compound & system & theory & remark & result \\
\hline
formation of SiCl3 and GeH3Cl from SiCl4 and GeH3 via gas-phase abstraction & - & transition-state theory with Eckart tunneling on PBE0-D3(BJ)//ωB97X-D3(BJ) & - & log₁₀ of the rate coefficient in cm³ molecule⁻¹ s⁻¹ at 100 °C in the high-pressure limit -21.4; log₁₀ of the rate coefficient in cm³ molecule⁻¹ s⁻¹ at 200 °C in the high-pressure limit -19.4; log₁₀ of the rate coefficient in cm³ molecule⁻¹ s⁻¹ at 300 °C in the high-pressure limit -18.2; log₁₀ of the rate coefficient in cm³ molecule⁻¹ s⁻¹ at 400 °C in the high-pressure limit -17.3 \\
the gas-phase ligand exchange SiH2(OCH3)2 + AlH3 → SiH3OCH3 + AlH2(CH3O) & - & transition-state theory with Eckart tunneling on ωB97M-V//ωB97X-D3(BJ) & not checked against measurements; overstated, as the saddle lies below the reactants & log₁₀ of the rate coefficient in cm³ molecule⁻¹ s⁻¹ at 100 °C in the high-pressure limit -9.3; log₁₀ of the rate coefficient in cm³ molecule⁻¹ s⁻¹ at 200 °C in the high-pressure limit -9.5; log₁₀ of the rate coefficient in cm³ molecule⁻¹ s⁻¹ at 300 °C in the high-pressure limit -10.0; log₁₀ of the rate coefficient in cm³ molecule⁻¹ s⁻¹ at 400 °C in the high-pressure limit -10.4 \\
gas-phase oxidative addition Mo(EtCp)2 + CH3CH2I → Mo(C2H5)(EtCp)2I & - & transition-state theory with Eckart tunneling on PBE0-D3(BJ)//ωB97X-D3(BJ) & the same calculation in ωB97M-V missed its lab check on rates; needs a change of spin, so may be far slower; may be far slower at low pressure; a path in another spin may be far faster; backside and radical paths weren't searched & log10 k_HPL (singlet pathway, T = 100 °C, k in cm³/molecule/s) -24.0; log10 k_HPL (singlet pathway, T = 200 °C, k in cm³/molecule/s) -22.5; log10 k_HPL (singlet pathway, T = 300 °C, k in cm³/molecule/s) -21.6; log10 k_HPL (singlet pathway, T = 400 °C, k in cm³/molecule/s) -20.8 \\
homogeneous gas-phase protolytic reaction between TaBr3Cl2 and HCl producing TaBr2Cl3 and HBr & - & transition-state theory with Eckart tunneling on CCSD(T)//ωB97X-D3(BJ) & the same calculation in ωB97M-V missed its lab check on rates; its basis overbinds saddles with such heavy atoms, so the barrier is probably too low & log₁₀ of the rate coefficient in cm³ molecule⁻¹ s⁻¹ at 100 °C in the high-pressure limit -15.7; log₁₀ of the rate coefficient in cm³ molecule⁻¹ s⁻¹ at 200 °C in the high-pressure limit -15.2; log₁₀ of the rate coefficient in cm³ molecule⁻¹ s⁻¹ at 300 °C in the high-pressure limit -14.8; log₁₀ of the rate coefficient in cm³ molecule⁻¹ s⁻¹ at 400 °C in the high-pressure limit -14.4 \\
the gas-phase ligand exchange MoI4 + SiH2Cl2 → MoHI3 + SiHCl2I & - & transition-state theory with Eckart tunneling on ωB97M-V//ωB97X-D3(BJ) (ωB97X-V for some structures) & not checked against measurements & log₁₀ of the rate coefficient in cm³ molecule⁻¹ s⁻¹ at 100 °C in the high-pressure limit -27.1; log₁₀ of the rate coefficient in cm³ molecule⁻¹ s⁻¹ at 200 °C in the high-pressure limit -24.5; log₁₀ of the rate coefficient in cm³ molecule⁻¹ s⁻¹ at 300 °C in the high-pressure limit -22.8; log₁₀ of the rate coefficient in cm³ molecule⁻¹ s⁻¹ at 400 °C in the high-pressure limit -21.6 \\
the gas-phase oxygen transfer Mo(CH2CHCHCH2)2 + N2O → MoO(CH2CHCHCH2)2 + N2 & - & transition-state theory with Eckart tunneling on PW6B95-D3(BJ)//ωB97X-D3(BJ) & the same calculation in ωB97M-V missed its lab check on rates; needs a change of spin, so may be far slower; overstated, as the saddle lies below the reactants; a far lower saddle may exist & log10 k (k in cm³ molecule⁻¹ s⁻¹, 100 °C, triplet path, high-pressure limit) -9.6; log10 k (k in cm³ molecule⁻¹ s⁻¹, 200 °C, triplet path, high-pressure limit) -10.1; log10 k (k in cm³ molecule⁻¹ s⁻¹, 300 °C, triplet path, high-pressure limit) -10.6; log10 k (k in cm³ molecule⁻¹ s⁻¹, 400 °C, triplet path, high-pressure limit) -11.0 \\
gas-phase oxidative addition WCp2 + H2S → WHCp2(SH) & - & transition-state theory with Eckart tunneling on PW6B95-D3(BJ)//ωB97X-D3(BJ) & the same calculation in ωB97M-V missed its lab check on rates; part of the path wasn't followed, so the barrier may be higher; needs a change of spin, so may be far slower; may be far slower at low pressure; a path in another spin may be far faster; strong spin-orbit coupling is left out & log10 k (k in cm³ molecule⁻¹ s⁻¹, 100 °C, triplet path, high-pressure limit) -16.4; log10 k (k in cm³ molecule⁻¹ s⁻¹, 200 °C, triplet path, high-pressure limit) -15.6; log10 k (k in cm³ molecule⁻¹ s⁻¹, 300 °C, triplet path, high-pressure limit) -15.1; log10 k (k in cm³ molecule⁻¹ s⁻¹, 400 °C, triplet path, high-pressure limit) -14.7 \\
gas-phase ligand exchange WH2Cp2 + Al(N(CH3)2)3 → WH(N(CH3)2)Cp2 + AlH(N(CH3)2)2 & - & transition-state theory with Eckart tunneling on PBE0-D3(BJ)//ωB97X-D3(BJ) & not checked against measurements & log₁₀ of the rate coefficient in cm³ molecule⁻¹ s⁻¹ at 100 °C in the high-pressure limit -31.4; log₁₀ of the rate coefficient in cm³ molecule⁻¹ s⁻¹ at 200 °C in the high-pressure limit -28.3; log₁₀ of the rate coefficient in cm³ molecule⁻¹ s⁻¹ at 300 °C in the high-pressure limit -26.3; log₁₀ of the rate coefficient in cm³ molecule⁻¹ s⁻¹ at 400 °C in the high-pressure limit -24.8 \\
AlH(CH3)2 + (CH3)3CNH2 → Al((CH3)3CNH)(CH3)2 + H2 (protonolysis, gas phase) & - & transition-state theory with Eckart tunneling on PBE0-D3(BJ)//ωB97X-D3(BJ) & the same calculation in ωB97M-V missed its lab check on rates & log₁₀ of the rate coefficient in cm³ molecule⁻¹ s⁻¹ at 100 °C in the high-pressure limit -14.2; log₁₀ of the rate coefficient in cm³ molecule⁻¹ s⁻¹ at 200 °C in the high-pressure limit -14.4; log₁₀ of the rate coefficient in cm³ molecule⁻¹ s⁻¹ at 300 °C in the high-pressure limit -14.5; log₁₀ of the rate coefficient in cm³ molecule⁻¹ s⁻¹ at 400 °C in the high-pressure limit -14.5 \\
homogeneous gas-phase protolytic reaction between MoO2(OH)Cl and H2O producing MoO2(OH)2 and HCl & - & transition-state theory with Eckart tunneling on r²SCAN-D4//ωB97X-D3(BJ) & the same calculation in ωB97M-V missed its lab check on rates & log₁₀ of the rate coefficient in cm³ molecule⁻¹ s⁻¹ at 100 °C in the high-pressure limit -18.5; log₁₀ of the rate coefficient in cm³ molecule⁻¹ s⁻¹ at 200 °C in the high-pressure limit -17.5; log₁₀ of the rate coefficient in cm³ molecule⁻¹ s⁻¹ at 300 °C in the high-pressure limit -16.8; log₁₀ of the rate coefficient in cm³ molecule⁻¹ s⁻¹ at 400 °C in the high-pressure limit -16.3 \\
gas-phase reaction Hf(MeCp)2(CH3)2 + cyclo[CH2SiH2CH2SiH2] → Hf(CH2SiH2CH2SiH2(cyclo[CHCHCHCHC(CH3)]))(MeCp)(CH3)2 & second reactant: a molecular model of a carbosilane ring of two Si; surface modeled: a low-k organosilicate & transition-state theory with Eckart tunneling on r²SCAN-D4//ωB97X-D3(BJ) & not checked against measurements; another of the model's groups binds in the highest saddle, which may lie too low; part of the path wasn't followed, so the barrier may be higher & log₁₀ of the rate coefficient in cm³ molecule⁻¹ s⁻¹ at 100 °C in the high-pressure limit -45.7; log₁₀ of the rate coefficient in cm³ molecule⁻¹ s⁻¹ at 200 °C in the high-pressure limit -39.4; log₁₀ of the rate coefficient in cm³ molecule⁻¹ s⁻¹ at 300 °C in the high-pressure limit -35.4; log₁₀ of the rate coefficient in cm³ molecule⁻¹ s⁻¹ at 400 °C in the high-pressure limit -32.5 \\
gas-phase protolysis MoH2Cp2 + H2O2 → MoH(OOH)Cp2 + H2 & - & transition-state theory with Eckart tunneling on r²SCAN-D4//ωB97X-D3(BJ) & the same calculation in ωB97M-V missed its lab check on rates & log₁₀ of the rate coefficient in cm³ molecule⁻¹ s⁻¹ at 100 °C in the high-pressure limit -37.1; log₁₀ of the rate coefficient in cm³ molecule⁻¹ s⁻¹ at 200 °C in the high-pressure limit -32.2; log₁₀ of the rate coefficient in cm³ molecule⁻¹ s⁻¹ at 300 °C in the high-pressure limit -28.9; log₁₀ of the rate coefficient in cm³ molecule⁻¹ s⁻¹ at 400 °C in the high-pressure limit -26.5 \\
the gas-phase ligand exchange NbCp(CO)4 + AlCl3 → NbCl(CO)4 + AlCpCl2 & - & transition-state theory with Eckart tunneling on ωB97M-V//ωB97X-D3(BJ) & not checked against measurements; in ωB97M-V at 300 °C it's limited by the products' separation, so only an upper bound; one step's saddle wasn't found in DFT & log₁₀ of the rate coefficient in cm³ molecule⁻¹ s⁻¹ at 100 °C in the high-pressure limit -30.9; log₁₀ of the rate coefficient in cm³ molecule⁻¹ s⁻¹ at 200 °C in the high-pressure limit -26.1; log₁₀ of the rate coefficient in cm³ molecule⁻¹ s⁻¹ at 300 °C in the high-pressure limit -23.0; log₁₀ of the rate coefficient in cm³ molecule⁻¹ s⁻¹ at 400 °C in the high-pressure limit -20.9 \\
the gas-phase abstraction Ti(N(CH3)2)3Cp + CH3 → Ti(CH3NCH2)(N(CH3)2)2Cp + CH4 & - & transition-state theory with Eckart tunneling on r²SCAN-D4//ωB97X-D3(BJ) & not checked against measurements & log₁₀ of the rate coefficient in cm³ molecule⁻¹ s⁻¹ at 100 °C in the high-pressure limit -15.1; log₁₀ of the rate coefficient in cm³ molecule⁻¹ s⁻¹ at 200 °C in the high-pressure limit -14.9; log₁₀ of the rate coefficient in cm³ molecule⁻¹ s⁻¹ at 300 °C in the high-pressure limit -14.6; log₁₀ of the rate coefficient in cm³ molecule⁻¹ s⁻¹ at 400 °C in the high-pressure limit -14.4 \\
homogeneous gas reaction in which WH3Cl2 and AlH3 swap ligands to yield WH4Cl and AlH2Cl & - & transition-state theory with Eckart tunneling on r²SCAN-D4//ωB97X-D3(BJ) & not checked against measurements; in ωB97M-V at 300 °C it's limited by collisions, so only an upper bound; one step's saddle wasn't found in DFT; part of the path wasn't followed, so the barrier may be higher; overstated, as the saddle lies below the reactants; the pair may be trapped as a complex; strong spin-orbit coupling is left out & log₁₀ of the rate coefficient in cm³ molecule⁻¹ s⁻¹ at 100 °C in the high-pressure limit -9.4; log₁₀ of the rate coefficient in cm³ molecule⁻¹ s⁻¹ at 200 °C in the high-pressure limit -9.3; log₁₀ of the rate coefficient in cm³ molecule⁻¹ s⁻¹ at 300 °C in the high-pressure limit -9.3; log₁₀ of the rate coefficient in cm³ molecule⁻¹ s⁻¹ at 400 °C in the high-pressure limit -9.3 \\
homogeneous gas-phase protolytic reaction between GaF3 and PH3 producing Ga(PH2)F2 and HF & - & transition-state theory with Eckart tunneling on r²SCAN-D4//ωB97X-D3(BJ) & the same calculation in ωB97M-V missed its lab check on rates & log₁₀ of the rate coefficient in cm³ molecule⁻¹ s⁻¹ at 100 °C in the high-pressure limit -15.6; log₁₀ of the rate coefficient in cm³ molecule⁻¹ s⁻¹ at 200 °C in the high-pressure limit -15.1; log₁₀ of the rate coefficient in cm³ molecule⁻¹ s⁻¹ at 300 °C in the high-pressure limit -14.7; log₁₀ of the rate coefficient in cm³ molecule⁻¹ s⁻¹ at 400 °C in the high-pressure limit -14.4 \\
gas-phase abstraction Rh(cod)Cp + F → Rh(cyclo[CH2CH2CHCHCH2CHCHCH])Cp + HF & cod: 1,5-cyclooctadiene & transition-state theory with Eckart tunneling on PW6B95-D3(BJ)//ωB97X-D3(BJ) & not checked against measurements; in ωB97M-V at 300 °C it's limited by collisions, so only an upper bound; overstated, as the saddle lies below the reactants & log₁₀ of the rate coefficient in cm³ molecule⁻¹ s⁻¹ at 100 °C in the high-pressure limit -9.3; log₁₀ of the rate coefficient in cm³ molecule⁻¹ s⁻¹ at 200 °C in the high-pressure limit -9.2; log₁₀ of the rate coefficient in cm³ molecule⁻¹ s⁻¹ at 300 °C in the high-pressure limit -9.2; log₁₀ of the rate coefficient in cm³ molecule⁻¹ s⁻¹ at 400 °C in the high-pressure limit -9.2 \\
the gas-phase protolysis Al(N(CH3)2)3 + PH3 → Al(N(CH3)2)2(PH2) + HN(CH3)2 & - & transition-state theory with Eckart tunneling on PW6B95-D3(BJ)//ωB97X-D3(BJ) & the same calculation in ωB97M-V missed its lab check on rates & log₁₀ of the rate coefficient in cm³ molecule⁻¹ s⁻¹ at 100 °C in the high-pressure limit -21.5; log₁₀ of the rate coefficient in cm³ molecule⁻¹ s⁻¹ at 200 °C in the high-pressure limit -19.7; log₁₀ of the rate coefficient in cm³ molecule⁻¹ s⁻¹ at 300 °C in the high-pressure limit -18.5; log₁₀ of the rate coefficient in cm³ molecule⁻¹ s⁻¹ at 400 °C in the high-pressure limit -17.7 \\
homogeneous gas-phase protolytic reaction between WH(O)2Cl and H2 producing WH2(O)2 and HCl & - & transition-state theory with Eckart tunneling on PBE0-D3(BJ)//ωB97X-D3(BJ) & the same calculation in ωB97M-V missed its lab check on rates & log₁₀ of the rate coefficient in cm³ molecule⁻¹ s⁻¹ at 100 °C in the high-pressure limit -29.5; log₁₀ of the rate coefficient in cm³ molecule⁻¹ s⁻¹ at 200 °C in the high-pressure limit -25.9; log₁₀ of the rate coefficient in cm³ molecule⁻¹ s⁻¹ at 300 °C in the high-pressure limit -23.5; log₁₀ of the rate coefficient in cm³ molecule⁻¹ s⁻¹ at 400 °C in the high-pressure limit -21.8 \\
the gas-phase oxidative addition NbCp(CO)3 + SiH2Cl2 → Nb(SiH2Cl)CpCl(CO)3 & - & transition-state theory with Eckart tunneling on PBE0-D3(BJ)//ωB97X-D3(BJ) & the same calculation in ωB97M-V missed its lab check on rates; part of the path wasn't followed, so the barrier may be higher; overstated, as the saddle lies below the reactants; may be far slower at low pressure & log₁₀ of the rate coefficient in cm³ molecule⁻¹ s⁻¹ at 100 °C in the high-pressure limit -12.3; log₁₀ of the rate coefficient in cm³ molecule⁻¹ s⁻¹ at 200 °C in the high-pressure limit -13.0; log₁₀ of the rate coefficient in cm³ molecule⁻¹ s⁻¹ at 300 °C in the high-pressure limit -13.5; log₁₀ of the rate coefficient in cm³ molecule⁻¹ s⁻¹ at 400 °C in the high-pressure limit -13.8 \\
insertion reaction SiH2I2 + SiHCl → SiH2ClSiHI2 in the gas phase & - & transition-state theory with Eckart tunneling on PW6B95-D3(BJ)//ωB97X-D3(BJ) & the same calculation in ωB97M-V missed its lab check on rates; may be far slower at low pressure & log₁₀ of the rate coefficient in cm³ molecule⁻¹ s⁻¹ at 100 °C in the high-pressure limit -12.4; log₁₀ of the rate coefficient in cm³ molecule⁻¹ s⁻¹ at 200 °C in the high-pressure limit -12.9; log₁₀ of the rate coefficient in cm³ molecule⁻¹ s⁻¹ at 300 °C in the high-pressure limit -13.1; log₁₀ of the rate coefficient in cm³ molecule⁻¹ s⁻¹ at 400 °C in the high-pressure limit -13.3 \\
the gas-phase insertion Pt(CH3)2(CO)2 + SiF2 → Pt(SiF2CH3)(CH3)(CO)2 & - & transition-state theory with Eckart tunneling on PW6B95-D3(BJ)//ωB97X-D3(BJ) & the same calculation in ωB97M-V missed its lab check on rates; may be far slower at low pressure & log₁₀ of the rate coefficient in cm³ molecule⁻¹ s⁻¹ at 100 °C in the high-pressure limit -16.0; log₁₀ of the rate coefficient in cm³ molecule⁻¹ s⁻¹ at 200 °C in the high-pressure limit -15.8; log₁₀ of the rate coefficient in cm³ molecule⁻¹ s⁻¹ at 300 °C in the high-pressure limit -15.7; log₁₀ of the rate coefficient in cm³ molecule⁻¹ s⁻¹ at 400 °C in the high-pressure limit -15.5 \\
formation of Nb(CH2)(CH3)2Cl2 and NH3 from Nb(CH3)3Cl2 and NH2 via gas-phase abstraction & - & transition-state theory with Eckart tunneling on r²SCAN-D4//ωB97X-D3(BJ) & not checked against measurements & log₁₀ of the rate coefficient in cm³ molecule⁻¹ s⁻¹ at 100 °C in the high-pressure limit -13.0; log₁₀ of the rate coefficient in cm³ molecule⁻¹ s⁻¹ at 200 °C in the high-pressure limit -12.9; log₁₀ of the rate coefficient in cm³ molecule⁻¹ s⁻¹ at 300 °C in the high-pressure limit -12.8; log₁₀ of the rate coefficient in cm³ molecule⁻¹ s⁻¹ at 400 °C in the high-pressure limit -12.7 \\
homogeneous gas reaction in which WHF5 and SiH4 swap ligands to yield WH2F4 and SiH3F & - & transition-state theory with Eckart tunneling on r²SCAN-D4//ωB97X-D3(BJ) & not checked against measurements & log₁₀ of the rate coefficient in cm³ molecule⁻¹ s⁻¹ at 100 °C in the high-pressure limit -18.1; log₁₀ of the rate coefficient in cm³ molecule⁻¹ s⁻¹ at 200 °C in the high-pressure limit -17.2; log₁₀ of the rate coefficient in cm³ molecule⁻¹ s⁻¹ at 300 °C in the high-pressure limit -16.5; log₁₀ of the rate coefficient in cm³ molecule⁻¹ s⁻¹ at 400 °C in the high-pressure limit -16.1 \\
silylation reaction SiH2Cl2 + Ir(acac)(cod) → Hacac + Ir(SiHCl2)(cod) in the gas phase & Hacac: acetylacetone (enol), acac: acetylacetonate, cod: 1,5-cyclooctadiene & transition-state theory with Eckart tunneling on r²SCAN-D4//ωB97X-D3(BJ) & not checked against measurements & log₁₀ of the rate coefficient in cm³ molecule⁻¹ s⁻¹ at 100 °C in the high-pressure limit -22.1; log₁₀ of the rate coefficient in cm³ molecule⁻¹ s⁻¹ at 200 °C in the high-pressure limit -19.1; log₁₀ of the rate coefficient in cm³ molecule⁻¹ s⁻¹ at 300 °C in the high-pressure limit -17.4; log₁₀ of the rate coefficient in cm³ molecule⁻¹ s⁻¹ at 400 °C in the high-pressure limit -16.9 \\
gas-phase reaction MoCp2 + SiH3NHSiH3 → MoH(N(SiH3)2)Cp2 & second reactant: a molecular model of an imide bridge; surface modeled: silicon nitride & transition-state theory with Eckart tunneling on PBE0-D3(BJ)//ωB97X-D3(BJ) & not checked against measurements; needs a change of spin, so may be far slower; another path, which needs no crossing of spins, may set the rate & log10 k_HPL (singlet pathway, T = 100 °C, k in cm³/molecule/s) -22.2; log10 k_HPL (singlet pathway, T = 200 °C, k in cm³/molecule/s) -20.9; log10 k_HPL (singlet pathway, T = 300 °C, k in cm³/molecule/s) -20.0; log10 k_HPL (singlet pathway, T = 400 °C, k in cm³/molecule/s) -19.3 \\
gas-phase reaction of Rh(CH2CHCH2)(CO)2 with H2S giving the oxidative-addition product RhH(CH2CHCH2)(SH)(CO)2 & - & transition-state theory with Eckart tunneling on ωB97M-V//ωB97X-D3(BJ) & this method missed its lab check on rates; may be far slower at low pressure & log₁₀ of the rate coefficient in cm³ molecule⁻¹ s⁻¹ at 100 °C in the high-pressure limit -22.8; log₁₀ of the rate coefficient in cm³ molecule⁻¹ s⁻¹ at 200 °C in the high-pressure limit -20.9; log₁₀ of the rate coefficient in cm³ molecule⁻¹ s⁻¹ at 300 °C in the high-pressure limit -19.6; log₁₀ of the rate coefficient in cm³ molecule⁻¹ s⁻¹ at 400 °C in the high-pressure limit -18.6 \\
homogeneous gas-phase protolytic reaction between HfF4 and PH3 producing Hf(PH2)F3 and HF & - & transition-state theory with Eckart tunneling on ωB97M-V//ωB97X-D3(BJ) & this method missed its lab check on rates & log₁₀ of the rate coefficient in cm³ molecule⁻¹ s⁻¹ at 100 °C in the high-pressure limit -32.8; log₁₀ of the rate coefficient in cm³ molecule⁻¹ s⁻¹ at 200 °C in the high-pressure limit -28.6; log₁₀ of the rate coefficient in cm³ molecule⁻¹ s⁻¹ at 300 °C in the high-pressure limit -25.8; log₁₀ of the rate coefficient in cm³ molecule⁻¹ s⁻¹ at 400 °C in the high-pressure limit -23.8 \\
gas-phase addition of HBr to WO2Cl2 to form WO(OH)BrCl2 & - & transition-state theory with Eckart tunneling on CCSD(T)//ωB97X-D3(BJ) & not checked against measurements; part of the path wasn't followed, so the barrier may be higher; may be far slower at low pressure; its basis overbinds saddles with such heavy atoms, so the barrier is probably too low & log₁₀ of the rate coefficient in cm³ molecule⁻¹ s⁻¹ at 100 °C in the high-pressure limit -18.9; log₁₀ of the rate coefficient in cm³ molecule⁻¹ s⁻¹ at 200 °C in the high-pressure limit -17.8; log₁₀ of the rate coefficient in cm³ molecule⁻¹ s⁻¹ at 300 °C in the high-pressure limit -17.1; log₁₀ of the rate coefficient in cm³ molecule⁻¹ s⁻¹ at 400 °C in the high-pressure limit -16.5 \\
the gas-phase ligand exchange MoO2Cl2 + BBr3 → MoO2BrCl + BBr2Cl & - & transition-state theory with Eckart tunneling on ωB97M-V//ωB97X-D3(BJ) & not checked against measurements & log₁₀ of the rate coefficient in cm³ molecule⁻¹ s⁻¹ at 100 °C in the high-pressure limit -19.8; log₁₀ of the rate coefficient in cm³ molecule⁻¹ s⁻¹ at 200 °C in the high-pressure limit -18.8; log₁₀ of the rate coefficient in cm³ molecule⁻¹ s⁻¹ at 300 °C in the high-pressure limit -18.2; log₁₀ of the rate coefficient in cm³ molecule⁻¹ s⁻¹ at 400 °C in the high-pressure limit -17.7 \\
homogeneous gas reaction in which Al(CH3)2Cl and BCl3 swap ligands to yield Al(CH3)Cl2 and BCl2CH3 & - & transition-state theory with Eckart tunneling on PBE0-D3(BJ)//ωB97X-D3(BJ) & not checked against measurements & log₁₀ of the rate coefficient in cm³ molecule⁻¹ s⁻¹ at 100 °C in the high-pressure limit -16.3; log₁₀ of the rate coefficient in cm³ molecule⁻¹ s⁻¹ at 200 °C in the high-pressure limit -16.0; log₁₀ of the rate coefficient in cm³ molecule⁻¹ s⁻¹ at 300 °C in the high-pressure limit -15.8; log₁₀ of the rate coefficient in cm³ molecule⁻¹ s⁻¹ at 400 °C in the high-pressure limit -15.6 \\
gas-phase ligand exchange Ti(CH3)2CpCl + Al(CH3)3 → Ti(CH3)3Cp + Al(CH3)2Cl & - & transition-state theory with Eckart tunneling on ωB97M-V//ωB97X-D3(BJ) & not checked against measurements; overstated, as the saddle lies below the reactants & log₁₀ of the rate coefficient in cm³ molecule⁻¹ s⁻¹ at 100 °C in the high-pressure limit -12.8; log₁₀ of the rate coefficient in cm³ molecule⁻¹ s⁻¹ at 200 °C in the high-pressure limit -13.0; log₁₀ of the rate coefficient in cm³ molecule⁻¹ s⁻¹ at 300 °C in the high-pressure limit -13.4; log₁₀ of the rate coefficient in cm³ molecule⁻¹ s⁻¹ at 400 °C in the high-pressure limit -13.7 \\